First-principles data

TASK gives interstitial O near the interface of orthorhombic Hf0.5Zr0.5O2(100) on amorphous SiO2 (0.4 Å into the orthorhombic Hf0.5Zr0.5O2 from interface 2, bonded to 1 Hf + 1 Si + 1 Zr at charge +2, bonded to 1 Hf + 1 Si + 1 Zr at charge -2) (remark: one site in one model; its rebonding leaves an atom further out short of a bond; the defect moves or rebonds away from this site; its depth differs with its charge; the same calculation in HSE06 missed its lab check) an Et − EV (+2/+1, o-Hf0.5Zr0.5O2) of 0.28 eV.